ClH6LiN2 [C2/c, No. 15] / r²SCAN+rVV10 / electron density of states mass: 0.58 m_e / effective density of conduction states at 300 K: 1.1e+19 per cm³ / distance to the next conduction band: 2.66 eV / hole mass: 3.0 m_e / hole density of states mass: 7.7 m_e / effective density of valence states at 300 K: 5.4e+20 per cm³
C8H24FeN2Se10Sn4 [I-4] / r²SCAN+rVV10 / electron density of states mass: 0.53 m_e / effective density of conduction states at 300 K: 9.7e+18 per cm³ / distance to the next conduction band of its spin: 0.24 eV / distance to the conduction bottom of the other spin: 0.02 eV / hole mass: 2.7 m_e / hole density of states mass: 2.9 m_e
Rb3Au3As2 [R-3m] / r²SCAN+rVV10 / electron density of states mass: 0.39 m_e / effective density of conduction states at 300 K: 6.2e+18 per cm³ / distance to the next conduction band: 0.59 eV / hole mass: 0.77 m_e / hole density of states mass: 2.8 m_e / effective density of valence states at 300 K: 1.2e+20 per cm³
BH3Mg3O6 [P6_3/m, No. 176] / r²SCAN / electron density of states mass: 0.79 m_e / effective density of conduction states at 300 K: 1.8e+19 per cm³ / distance to the next conduction band: 2.69 eV / hole mass: 32 m_e / hole density of states mass: 36 m_e / effective density of valence states at 300 K: 5.5e+21 per cm³